* ScPtAg in P4/nmm, neutral Sc-on-Ag antisite, 24-atom cell: r2SCAN meta-GGA density of states within about 0.4 eV of the Fermi level 0.524 states/eV per atom
* Y3RhAl3Ge2 in P-62m: HSE06 hybrid DFT density of states within about 0.4 eV of the Fermi level 0.225 states/eV per atom
* Cs₂NaFeBr₆ in I4/mmm, Heᵢ⁰ defect, 30-atom cell: r2SCAN meta-GGA (remark: not the ground state; doubtful) net spin moment of the cell 15 μB, largest spin moment on one atom 4.009 μB
* (010)-oriented SrAgAl₂Si surface in Imm2, 8.8 Å film: v2-sregTM density of states within about 0.2 eV of the Fermi level 0.328 states/eV per atom
* UCrC₂ in Pnma, B_C defect (6-fold site), 1 in 16: PBEsol+SOC (remark: doubtful: it includes the strain energy of another functional's geometry) substitution energy 0.79 eV
* Sn₇Ge₄Si in P3m1, V_Ge⁰ defect (site 3 of 4), 36-atom cell: optB86b-vdW density of states within about 0.4 eV of the Fermi level 0.254 states/eV per atom
* MnO₂, (001)-oriented film, about 10 Å thick, with S for the outermost O: HSEsol largest spin moment on one atom 3.027 μB
* (112̄0)-oriented Fe₂CoNi₄ surface in R3m, 4.9 Å film: DFT (PBEsol) mean distance to the nearest neighbour 2.370 Å, distance between the film's outermost nuclei 3.662 Å, shortest distance between two atoms 2.346 Å
* Ca₄H₇F in P4̄3m: r2SCAN0 (remark: doubtful: it includes the strain energy of another functional's geometry) energy of mixing from CaF2 and CaH2 in the Fm-3m structure 0.609 meV/atom
* Pt₄B in R3̄m: r2SCAN+SOC (remark: doubtful: it includes the strain energy of another functional's geometry) formation energy -0.14 eV/atom
* PbVO3 in P4mm, N substituting for O (1-fold site), 4.17% N: DFT-LDA density of states within about 0.4 eV of the Fermi level 0.385 states/eV per atom, spin polarisation near the Fermi level 84.46 %, net spin moment of the cell 6.93 μB, largest spin moment on one atom 1.052 μB
* cubic SrTiO3 in Pm-3m, neutral Ti-on-Sr antisite, 40-atom cell, from the pure elements: SevenNet-0+D3(BJ) (machine-learned potential) (remark: doubtful: the cell's symmetry or starting geometry may have kept it from a lower structure) formation energy 4.88 eV
* NbAsO₅ in P4/n, Hf_Nb defect, 1 in 4: r2SCAN+rVV10 net spin moment of the cell 1 μB, largest spin moment on one atom 0.631 μB
* RuIr₃ in Pm3̄m: HSE06 hybrid DFT density of states within about 0.2 eV of the Fermi level 0.713 states/eV per atom, mean Fermi velocity 8.197 10⁵ m/s
* MgAg₂SiTe₃S in Cm: DFT (PBEsol) bulk modulus 49 GPa
* ZrTi2C3 in I4/mmm: BEEF-vdW density of states within about 0.2 eV of the Fermi level 0.143 states/eV per atom